* cyclo-CH(O)CHCHCHCHCH_ads at the Ir(211) surface: rev-vdW-DF2 d_min(O–Ir), adsorbate O to surface Ir 2.01 Å, d_min(C–Ir), adsorbate C to surface Ir 2.14 Å, internal O-C bond length of the adsorbate 1.42 Å, max. C-C bond length (adsorbate) 1.52 Å